ωB97X-D3(BJ) run on gas-phase proton-transfer reaction TiCl₄ + CH₃CH₂OH → Ti(CH₃CH₂O)Cl₃ + HCl finished: Ti-Cl distance (reacting bond in the first reactant) = 2.16 Å, Ti-Cl Mayer bond order (reacting bond in the first reactant) = 1.20, Hirshfeld charge on the Ti in the first reactant = 0.42 e, H-O distance (reacting bond in the second reactant) = 0.96 Å, H-O Mayer bond order (reacting bond in the second reactant) = 0.98
ωB97X-D3(BJ) run on gas-phase ligand exchange Ti(N(CH3)2)3Cp + AlCl3 → Ti(N(CH3)2)2CpCl + Al(N(CH3)2)Cl2 finished: Ti-Cl distance (new bond in the first product) = 2.29 Å, Ti-Cl Mayer bond order (new bond in the first product) = 1.06, Hirshfeld charge on the Ti in the first product = 0.39 e, Al-N distance (new bond in the second product) = 1.75 Å, Al-N Mayer bond order (new bond in the second product) = 1.25, Hirshfeld charge on the Al in the second product = 0.55 e